First-principles data

| Crystal | System | Method | Remark | Mixing enthalpy ΔH$_{mix}$ with respect to Sn$_2$NBr and Ge$_2$NBr in the same 2D structure [meV/atom] |
|---|---|---|---|---|
| ordered Sn$_{1.5}$Ge$_{0.5}$NBr | sheet | SevenNet-0 (machine-learned potential) | doubtful: it relaxed to a cell whose proportions differ from the given one's by over 8% | 16.51 |
| SnGeNBr | sheet | SCAN | doubtful: it includes the strain energy of another functional's geometry | 7.265 |
| ordered Sn$_{0.5}$Ge$_{1.5}$NBr | sheet | HSEsol | doubtful: it includes the strain energy of another functional's geometry | 19.85 |